Calculated properties

Crystal & Symmetry & System & Theory & Remark & Result \\
\hline
TiW$_{3}$ & Fm-3m & - & PBEsol & - & electronic density of states near the Fermi level (within about 0.2 eV) 0.775 states/eV per atom; Fermi-surface average of v$_{F}$ 5.901 10⁵ m/s; G$_{VRH}$ 93.79 GPa; isotropic Young's modulus in the Voigt–Reuss–Hill (VRH) scheme 251.9 GPa; single-crystal elastic constant C11 406.4 GPa; single-crystal elastic constant C12 197.3 GPa \\
BaAgN$_{2}$ & P4/mmm & same cell size and shape as BaAgO$_{2}$ & r2SCAN & - & electronic density of states near the Fermi level (within about 0.2 eV) 1.172 states/eV per atom; Fermi-surface average of v$_{F}$ 3.035 10⁵ m/s; polarization-averaged intraband plasma energy 4.561 eV; unscreened plasma energy in the basal plane 4.957 eV; intraband plasma frequency ω$_{p}$ (E ∥ c) 3.639 eV; ⟨ρλ⟩ (orientational average) 8.631 10⁻¹⁶ Ω m² \\
Au$_{4}$CuAl & Cmmm & - & SCAN+rVV10 & - & electronic density of states near the Fermi level (within about 0.2 eV) 0.298 states/eV per atom \\
Rh$_{3}$Ir & Pm-3m & uniaxial strain ∥ [001]: +1.5% & LDA+SOC & - & electronic density of states near the Fermi level (within about 0.2 eV) 1.267 states/eV per atom; Fermi-surface average of v$_{F}$ 4.789 10⁵ m/s \\
YIrPO & P4/nmm & - & rMS-RPBEl & - & electronic density of states near the Fermi level (within about 0.2 eV) 0.230 states/eV per atom \\
Sc$_{6}$Ga$_{2}$N & Fm-3m & - & LDA & - & electronic density of states near the Fermi level (within about 0.2 eV) 0.718 states/eV per atom \\
LaCo$_{2}$Ge$_{2}$ & I4/mmm & - & rev-vdW-DF2 & - & electronic density of states near the Fermi level (within about 0.2 eV) 0.884 states/eV per atom \\
Cu$_{2}$CdGeSeSTe$_{2}$ & Cm & - & OFR2 & - & electronic density of states near the Fermi level (within about 0.2 eV) 0.041 states/eV per atom \\
Zr$_{2}$Cr$_{3}$Ir & R-3m & - & r2SCAN & - & electronic density of states near the Fermi level (within about 0.2 eV) 0.951 states/eV per atom \\
BaRu$_{2}$SiP & I4mm & - & PBEsol & - & electronic density of states near the Fermi level (within about 0.2 eV) 0.401 states/eV per atom; G$_{VRH}$ 58.45 GPa; isotropic Young's modulus in the Voigt–Reuss–Hill (VRH) scheme 141.7 GPa; single-crystal elastic constant C11 204.5 GPa; single-crystal elastic constant C12 89.17 GPa; single-crystal elastic constant C13 47.27 GPa \\
Ga$_{2}$AlAsSb$_{2}$ & I-4m2 & uniaxial strain ∥ [110]: -2% & r2SCAN & - & electronic density of states near the Fermi level (within about 0.2 eV) 0.355 states/eV per atom \\
RuGe$_{2}$Al$_{6}$ & P-62m & - & HSEsol & - & electronic density of states near the Fermi level (within about 0.2 eV) 0.215 states/eV per atom \\
SrCaAu2 & Amm2 & - & HSE06 & - & electronic density of states near the Fermi level (within about 0.2 eV) 0.505 states/eV per atom; Fermi-surface average of v$_{F}$ 5.352 10⁵ m/s \\
PbSiP$_{2}$ & I-42d & same cell size and shape as CdSiP$_{2}$ & r2SCAN & - & electronic density of states near the Fermi level (within about 0.2 eV) 0.231 states/eV per atom \\
Y$_{2}$CuAu & Fm-3m & same cell size and shape as Y$_{2}$CuGa & r2SCAN & - & electronic density of states near the Fermi level (within about 0.2 eV) 0.538 states/eV per atom; Fermi-surface average of v$_{F}$ 5.137 10⁵ m/s; polarization-averaged intraband plasma energy 4.471 eV; ⟨ρλ⟩ (orientational average) 14.74 10⁻¹⁶ Ω m² \\
V & Fd-3m & - & OFR2 & - & electronic density of states near the Fermi level (within about 0.2 eV) 1.476 states/eV per atom \\
MAX-phase Sc$_{2}$GaC & - & - & HSEsol & - & electronic density of states near the Fermi level (within about 0.2 eV) 0.350 states/eV per atom \\
SrHg$_{2}$Si$_{2}$ & I4/mmm & - & rev-vdW-DF2 & - & electronic density of states near the Fermi level (within about 0.2 eV) 0.364 states/eV per atom \\
Mo$_{2}$NiAl$_{3}$ & R-3m & - & MS-B86bl & - & electronic density of states near the Fermi level (within about 0.2 eV) 0.483 states/eV per atom \\
Ni$_{3}$Al (trinickel aluminide) & Fm-3m & - & PBEsol+SOC & - & electronic density of states near the Fermi level (within about 0.2 eV) 0.729 states/eV per atom \\
rock-salt TiN & Fm-3m & +1.2% biaxial strain in the (111) plane & HSE06 & - & electronic density of states near the Fermi level (within about 0.2 eV) 0.328 states/eV per atom; Fermi-surface average of v$_{F}$ 9.035 10⁵ m/s; strain-induced change in total energy 5.331 meV/atom; mean in-plane stress σ$_{∥}$ (positive = tensile) 7.360 GPa \\
RuGe & P6/mmm & - & r2SCAN-L & - & electronic density of states near the Fermi level (within about 0.2 eV) 1.192 states/eV per atom \\
WCuPtNi & I-4m2 & - & LDA & - & electronic density of states near the Fermi level (within about 0.2 eV) 0.792 states/eV per atom; Fermi-surface average of v$_{F}$ 2.738 10⁵ m/s \\
Y$_{2}$Pt$_{2}$Au & Immm & - & BEEF-vdW & doubtful: the average over energy may be far from the value at the Fermi level itself, and can even change the other way & electronic density of states near the Fermi level (within about 0.2 eV) 0.453 states/eV per atom \\